[DD-RSH-CAM] 4H-SiC (space group P63mc), interstitial Pd: minimum Pd–C interatomic distance in charge state +2 = 1.84 angstrom, minimum Pd–C interatomic distance in charge state +1 = 1.94 angstrom, minimum Pd–C interatomic distance in charge state 0 = 1.98 angstrom